compound & symmetry & system & theory & remark & result & experiment \\
\hline
SiS & Cmc21 & +3% biaxial (010) strain at constant perpendicular cell length & rVV10 & - & mean distance to the nearest neighbour 2.204 Å; shortest distance from S to its first shell of neighbours 2.204 Å; longest distance from S to its first shell of neighbours 2.204 Å & - \\
AuZn5 & P-62m & under 7.5 GPa pressure & r2SCAN & without LO-TO splitting & top optical phonon 233 cm-1 & - \\
ordered Sr0.5Ca0.5SnTe0.5S1.5 & Pm & - & PBEsol & - & energy of formation -1.16 eV/atom & - \\
Fr2Ag3Cl5 & C2/m & keeping the Fr2Na3Cl5 lattice & HSE06 & without LO-TO splitting & top optical phonon 185 cm-1 & - \\
MgZn6O7 & Imm2 & - & LDA & - & calculated band gap 0.87 eV & - \\
LaPd2Ga & R-3m & - & HISS & - & lowest optical phonon at the zone centre (negative if imaginary) 84.74 cm⁻¹ & - \\
NaCl-type CaSe & - & - & DD-RSH-CAM & - & calculated band gap 3.55 eV & band gap = 3.85 eV (NaCl type, single crystal, 2 K, indirect, X conduction band to Γ valence band) \\
YIrP2 & I-4m2 & - & r2SCAN & - & energy of formation -1.13 eV/atom & - \\
Ga2InAs3 & P3m1 & - & PBEsol & - & calculated band gap 0.00 eV & - \\
Ba2SrZn & Cmm2 & - & HISS+SOC & - & calculated band gap 0.00 eV & - \\
AgZn2Ga & R3m & - & PET-MAD-S 1.6 (machine-learned potential) & - & lowest optical phonon at the zone centre (negative if imaginary) 55.89 cm⁻¹ & - \\
RbTaSe2 & P-6m2 & - & PBEsol & - & hole mass (harmonic mean over directions) 0.556 m_e; shear modulus (Hill average) 38.70 GPa; Young's modulus (Hill average) 97.00 GPa; elastic constant C11 119.3 GPa; elastic constant C12 43.78 GPa & - \\
BiSbOS2 & P4/nmm & - & SevenNet-l3i5+D3(BJ) (machine-learned potential) & - & volume 20.5 Å³/atom & - \\
HgCN2 & R-3m & keeping the CdCN2 lattice & PBEsol0 & - & calculated smallest direct gap 3.163 eV & - \\
ScRuGa & Cmcm & - & MACE-MPA-0 (machine-learned potential) & - & volume 17.2 Å³/atom & - \\
delafossite PtCoO2 & - & - & r²SCAN+SOC & - & volume 10.2 Å³/atom & - \\
ZrCo2P2 & P-3m1 & - & r2SCAN & - & energy of formation -0.93 eV/atom & - \\
InGa3Al2P6 & P3m1 & - & DD-r²SCANH & - & calculated smallest direct gap 2.011 eV & - \\
Ba2LuPO6 & Fm-3m & - & LDA & - & lowest optical phonon at the zone centre (negative if imaginary) 141.7 cm⁻¹ & - \\
epsilon-InSe & - & uniaxial strain ε = +1.5% along [11-20] & r²SCAN+D3(BJ) & - & energy relative to the unstrained cell 1.211 meV/atom; uniaxial stress, positive in tension 0.851 GPa & - \\
Hf2CdC & R-3m & - & r²SCAN+rVV10 & - & energy of formation -0.68 eV/atom & - \\
KBaSb & F-43m & - & N12-SX & - & calculated band gap 1.85 eV & - \\
Sn3Si5GeC3 & Cm & under biaxial strain of -3% in the (001) plane & PET-OMAD-S (machine-learned potential) & - & volume 17.2 Å³/atom & - \\
Cu3AuIn8 & Pm-3m & - & r2SCAN & - & density of states within about 0.4 eV of the Fermi level 0.306 states/eV per atom; shear modulus (Hill average) 27.87 GPa; Young's modulus (Hill average) 73.85 GPa; highest zone-centre vibration of the computed cell 168.6 cm⁻¹; Poisson's ratio (Hill average) 0.325; longitudinal speed of sound in a polycrystal 3.582 km/s & - \\
NbTi3Sb2P2 & P3m1 & +3% uniaxial strain along [0001] & r2SCAN & without LO-TO splitting & top optical phonon 411 cm-1 & - \\
ordered Ba1.5Ca1.5SrTa2O9 & P-6 & - & r²SCAN+D3(BJ) & - & mean electron mass 2.33 m_e & - \\
Mg5HgO6 & C2/m & - & BEEF-vdW & - & volume 10.7 Å³/atom & - \\
TlCdBiCl6 & P312 & - & r2SCAN & without LO-TO splitting & top optical phonon 248 cm-1 & - \\
LaPt5P & P4/mmm & - & HSE06 & - & bulk modulus 185 GPa & - \\
V3Pd4 & P6/mmm & - & OFR2 & - & calculated band gap 0.00 eV & - \\
K2HgSiS3Se & Cm & - & N12 & doubtful: it includes the strain energy of another functional's geometry & energy of formation -0.73 eV/atom & - \\
CoFeB2 & Amm2 & - & r2SCAN & - & density of states within about 0.2 eV of the Fermi level 0.537 states/eV per atom; mean Fermi velocity 2.343 10⁵ m/s; spin polarisation near the Fermi level -34.23 %; largest spin moment on one atom 1.523 μB & - \\